First-principles data

DFT (PBEsol) gives Cu2SiTe3 [Cmc2_1] a Debye characteristic temperature from elastic data of 243.9 K.
r2SCAN meta-GGA predicts that marcasite-type FeSe2 [Pnnm] (at 2 GPa) has a Debye characteristic temperature from elastic data of 493.6 K. Experimentally, FeSe2 (Pnnm) at ambient pressure has a Debye temperature of 366 K (calorimetric, low-temperature limit).
PET-MAD-S 1.6 (machine-learned potential) gives ZnCdAt4 [I-4] (1 + 1 superlattice) a Debye characteristic temperature from elastic data of 82.56 K.
PET-OMAD-S (machine-learned potential) predicts that In2Ga2Sb3As [P4mm] has a Debye characteristic temperature from elastic data of 174.6 K.
r2SCAN meta-GGA predicts that MgHgSi2As4 [I-4] has a Debye characteristic temperature from elastic data of 297.6 K.
DFT (PBEsol) gives Ru2TiMoSi4 [Pm] a Debye characteristic temperature from elastic data of 471.2 K.
PET-MAD-S 1.6 (machine-learned potential) gives GaAl4BP6 [Cm] a Debye characteristic temperature from elastic data of 556.9 K.
DFT (PBEsol) gives CuAu-type CuGaS2 a Debye characteristic temperature from elastic data of 365.0 K. When CuGaS2 (I-42d) is measured, the Debye temperature is 356 K (T to 0 K limit).